MgCdHg4S6 (Cm) by r2SCAN → theoretical density 6.163 g/cc, average distance from each atom to its closest neighbor 2.512 Å, a 7.200 Å, unit cell dimension b 12.46 Å, unit-cell edge length c 6.793 Å, cell angle beta (conventional cell) 90.02 deg
Ti6MoWFe4 (I4/mmm) by r2SCAN → theoretical density 7.927 g/cc, average distance from each atom to its closest neighbor 2.594 Å, a 4.230 Å, unit-cell edge length c 18.51 Å, average distance between Mo and its 14 nearest neighbours 2.859 Å, average distance between W and its 14 nearest neighbours 2.858 Å
TaTi$_{3}$V$_{6}$Cu$_{2}$ (R3m, no. 160) by r2SCAN → theoretical density 7.287 g/cc, average distance from each atom to its closest neighbor 2.583 Å, a 4.860 Å, unit-cell edge length c 25.30 Å, average distance between Ti and its 16 nearest neighbours 2.943 Å, average distance between Ta and its 16 nearest neighbours 2.940 Å
Y$_{8}$CuAu$_{5}$Zn$_{2}$ (I4/mmm, no. 139) by r2SCAN → theoretical density 8.659 g/cc, average distance from each atom to its closest neighbor 3.065 Å, a 5.057 Å, unit-cell edge length c 28.35 Å, average distance between Au and its 8 nearest neighbours 3.092 Å, average distance between Cu and its 8 nearest neighbours 3.072 Å
MgPt$_{2}$AlGa (Fmm2, no. 42) by r2SCAN → theoretical density 10.21 g/cc, average distance from each atom to its closest neighbor 2.578 Å, unit cell dimension b 8.617 Å, average distance between Ga and its 4 nearest neighbours 2.579 Å, average distance between Al and its 4 nearest neighbours 2.592 Å
Ca$_{4}$ZnCu$_{5}$Al$_{2}$ (Amm2, no. 38) by r2SCAN → theoretical density 4.513 g/cc, average distance from each atom to its closest neighbor 2.774 Å, a 8.525 Å, unit cell dimension b 5.475 Å, unit-cell edge length c 9.418 Å, average distance between Zn and its 12 nearest neighbours 2.937 Å
TaNb$_{2}$Ge$_{2}$ (P4/mbm, no. 127) by r2SCAN → theoretical density 10.24 g/cc, average distance from each atom to its closest neighbor 2.607 Å, a 6.834 Å, unit-cell edge length c 3.555 Å, average distance between Ta and its 4 nearest neighbours 2.668 Å
Ti$_{6}$V$_{6}$Mn$_{2}$Cu (Fmmm, no. 69) by r2SCAN → theoretical density 6.030 g/cc, average distance from each atom to its closest neighbor 2.532 Å, a 4.309 Å, unit cell dimension b 12.87 Å, unit-cell edge length c 15.22 Å, average distance between Mn and its 8 nearest neighbours 2.590 Å
Mg$_{4}$Sc$_{6}$HfZr (I4/mmm, no. 139) by r2SCAN → theoretical density 3.742 g/cc, average distance from each atom to its closest neighbor 3.174 Å, a 4.612 Å, unit-cell edge length c 26.57 Å, average distance between Hf and its 12 nearest neighbours 3.196 Å, average distance between Zr and its 12 nearest neighbours 3.196 Å
Sc$_{3}$PdPt$_{2}$Sn$_{3}$ (P$\bar{6}$2m, no. 189) by r2SCAN → theoretical density 9.348 g/cc, average distance from each atom to its closest neighbor 2.793 Å, a 7.443 Å, unit-cell edge length c 3.657 Å, average distance between Pt and its 9 nearest neighbours 2.864 Å, average distance between Pd and its 9 nearest neighbours 2.798 Å
Ni$_{5}$Co$_{5}$Cu (Cm, no. 8) by PBEsol → theoretical density 9.393 g/cc, average distance from each atom to its closest neighbor 2.427 Å, a 12.52 Å, unit cell dimension b 3.472 Å, unit-cell edge length c 5.503 Å, cell angle beta (conventional cell) 105.5 deg
Mg$_{4}$La$_{4}$BiSb$_{3}$O$_{2}$ (Amm2, no. 38) by r2SCAN → theoretical density 6.294 g/cc, average distance from each atom to its closest neighbor 2.610 Å, a 6.388 Å, unit cell dimension b 6.388 Å, unit-cell edge length c 16.28 Å, average distance between Sb and its 9 nearest neighbours 3.181 Å
PdFe$_{6}$ (C2/m, no. 12) by PBEsol → theoretical density 8.889 g/cc, average distance from each atom to its closest neighbor 2.447 Å, a 9.084 Å, unit cell dimension b 2.854 Å, unit-cell edge length c 6.428 Å, cell angle beta (conventional cell) 98.26 deg
Mg$_{2}$ZnV$_{2}$O$_{8}$ (C2/m, no. 12) by HSE06 → theoretical density 3.986 g/cc, average distance from each atom to its closest neighbor 1.782 Å, a 9.788 Å, unit cell dimension b 6.050 Å, unit-cell edge length c 5.749 Å, cell angle beta (conventional cell) 122.7 deg
Cs4Se2TeS3 (P1) by HSE06 → theoretical density 3.841 g/cc, average distance from each atom to its closest neighbor 2.804 Å, a 6.997 Å, unit cell dimension b 7.056 Å, unit-cell edge length c 8.505 Å, ⟨d$_{NN}$⟩ for S 2.215 Å
NbCrB$_{8}$ (C2/m, no. 12) by r2SCAN → theoretical density 4.638 g/cc, average distance from each atom to its closest neighbor 1.861 Å, a 5.767 Å, unit cell dimension b 5.688 Å, unit-cell edge length c 5.761 Å, cell angle beta (conventional cell) 118.8 deg
HgAl$_{2}$Te$_{2}$Se$_{2}$ (P1, no. 1) by r2SCAN → theoretical density 5.349 g/cc, average distance from each atom to its closest neighbor 2.517 Å, a 5.993 Å, unit cell dimension b 6.075 Å, unit-cell edge length c 7.015 Å, average distance between Al and its 4 nearest neighbours 2.520 Å
TaNbS$_{4}$ (C2/m, no. 12) by r2SCAN+D3(BJ) → theoretical density 5.796 g/cc, average distance from each atom to its closest neighbor 2.458 Å, a 24.70 Å, unit cell dimension b 3.323 Å, unit-cell edge length c 5.772 Å, cell angle beta (conventional cell) 103.5 deg
Ti$_{2}$W$_{2}$CoPt$_{3}$Si$_{8}$ (C2/m, no. 12) by r2SCAN → theoretical density 9.644 g/cc, average distance from each atom to its closest neighbor 2.424 Å, a 9.696 Å, unit cell dimension b 6.746 Å, unit-cell edge length c 8.501 Å, cell angle beta (conventional cell) 124.4 deg
SrCaCuSb (I$\bar{4}$m2, no. 119) by r2SCAN → theoretical density 4.654 g/cc, average distance from each atom to its closest neighbor 3.310 Å, average distance between Sr and its 8 nearest neighbours 3.310 Å, average distance between Ca and its 8 nearest neighbours 3.310 Å
W$_{2}$Te$_{5}$Se (P1, no. 1) by r2SCAN+rVV10 → theoretical density 8.957 g/cc, average distance from each atom to its closest neighbor 2.745 Å, a 7.031 Å, unit cell dimension b 7.130 Å, unit-cell edge length c 8.991 Å, average distance between Te and its 2 nearest neighbours 2.804 Å
MgZnHg$_{2}$SeTe$_{3}$ (Pmm2, no. 25) by PBEsol → theoretical density 6.405 g/cc, average distance from each atom to its closest neighbor 2.632 Å, a 4.451 Å, unit cell dimension b 8.890 Å, unit-cell edge length c 6.242 Å, average distance between Zn and its 4 nearest neighbours 2.636 Å
Zn$_{2}$SnSiAs$_{4}$ (P1, no. 1) by r2SCAN → theoretical density 5.107 g/cc, average distance from each atom to its closest neighbor 2.401 Å, a 6.993 Å, unit cell dimension b 6.998 Å, unit-cell edge length c 8.123 Å, average distance between Sn and its 4 nearest neighbours 2.634 Å
Ti$_{3}$AlCu$_{12}$ (Fmm2, no. 42) by r2SCAN → theoretical density 7.747 g/cc, average distance from each atom to its closest neighbor 2.537 Å, a 8.568 Å, unit cell dimension b 10.44 Å, unit-cell edge length c 8.940 Å, average distance between Ti and its 12 nearest neighbours 2.617 Å
Pb$_{4}$ZnSnHg$_{2}$Te$_{8}$ (C2/m, no. 12) by r2SCAN → theoretical density 8.056 g/cc, average distance from each atom to its closest neighbor 3.083 Å, a 15.44 Å, unit cell dimension b 8.894 Å, unit-cell edge length c 8.917 Å, cell angle beta (conventional cell) 125.0 deg
Zr$_{8}$Ga$_{2}$BC (P422, no. 89) by r2SCAN → theoretical density 6.827 g/cc, average distance from each atom to its closest neighbor 2.604 Å, a 6.331 Å, unit-cell edge length c 5.414 Å, average distance between B and its 10 nearest neighbours 2.618 Å, average distance between C and its 10 nearest neighbours 2.607 Å
AgAu$_{5}$Cu$_{10}$ (Immm, no. 71) by r2SCAN → theoretical density 12.98 g/cc, average distance from each atom to its closest neighbor 2.640 Å, a 7.472 Å, unit cell dimension b 7.656 Å, unit-cell edge length c 7.731 Å, average distance between Au and its 12 nearest neighbours 2.701 Å
SrAl$_{6}$ (P4/mmm, no. 123) by r2SCAN → theoretical density 2.684 g/cc, average distance from each atom to its closest neighbor 2.692 Å, a 4.346 Å, unit-cell edge length c 8.173 Å, average distance between Al and its 3 nearest neighbours 2.620 Å
Zr$_{3}$TiCo$_{4}$Ni$_{4}$Zn$_{4}$ (I$\bar{4}$2m, no. 121) by r2SCAN → theoretical density 8.261 g/cc, average distance from each atom to its closest neighbor 2.535 Å, a 5.734 Å, unit-cell edge length c 12.88 Å, average distance between Ti and its 12 nearest neighbours 2.612 Å, average distance between Zr and its 12 nearest neighbours 2.707 Å
V$_{2}$Cu$_{3}$Au (Pm, no. 6) by PBEsol → theoretical density 10.42 g/cc, average distance from each atom to its closest neighbor 2.555 Å, a 4.463 Å, unit cell dimension b 4.260 Å, unit-cell edge length c 4.640 Å, cell angle beta (conventional cell) 117.8 deg
Cu$_{6}$AlGe (P4/mmm, no. 123) by r2SCAN → theoretical density 8.169 g/cc, average distance from each atom to its closest neighbor 2.578 Å, average distance between Ge and its 12 nearest neighbours 2.591 Å, average distance between Al and its 12 nearest neighbours 2.580 Å
Hf6HgBiPb (P-6) by r2SCAN → theoretical density 13.82 g/cc, average distance from each atom to its closest neighbor 2.906 Å, a 7.803 Å, unit-cell edge length c 3.844 Å, average distance between Bi and its 9 nearest neighbours 3.035 Å, average distance between Pb and its 9 nearest neighbours 3.021 Å